DFT results

PBEsol run on CaSrHf2O6 (P4/mmm) (remark: doubtful) finished: harmonic average of the effective mass of holes over crystal directions = 1.232 m_0
PBEsol run on TiSSe, 2D sheet, same cell size and shape as MoSSe (remark: doubtful) finished: WF = 4.95 eV
r2SCAN run on YPbPS (P4/mmm), biaxially strained by +2.4% in the (001) plane, cell otherwise fixed finished: density of states within about 0.2 eV of the Fermi energy = 0.047 states/eV per atom, strain energy = 16.49 meV atom⁻¹, mean in-plane normal stress in the tension-positive convention = 4.280 GPa
PET-OMat-S (machine-learned potential) run on HfTa2Nb2N5 (R-3m) finished: E_f = -1.09 eV per atom
MACE-MPA-0+D3(BJ) (machine-learned potential) run on ScInAl2O6 (R3) finished: bulk elastic modulus = 177 GPa
r2SCAN run on WReS₂Se₂ (Pm), (001)-plane biaxial strain: +3% finished: density of states within about 0.4 eV of the Fermi energy = 0.393 states/eV per atom
PBEsol run on Na₂Zn₂CSe (P4mm) finished: harmonic average of the effective mass of holes over crystal directions = 0.747 m_0, Hill shear modulus = 21.14 GPa, aggregate Young's modulus Y (VRH) = 50.70 GPa, elastic constant C11 = 99.42 GPa, elastic constant C12 = 36.33 GPa
PBE run on ordered InGa₀.₅Al₀.₅O₃ (R3) finished: Hill shear modulus = 76.73 GPa, aggregate Young's modulus Y (VRH) = 201.2 GPa, elastic constant C11 = 313.5 GPa, elastic constant C12 = 143.5 GPa, elastic constant C13 = 104.2 GPa